Calculated properties

According to DFT-r2SCAN, KIBr₄ in #140 has an E_g (r2SCAN, no SOC) of 2.03 eV.

According to DFT-r2SCAN, GaCaSbO₅ in #15 has an E_g (r2SCAN, no SOC) of 3.25 eV.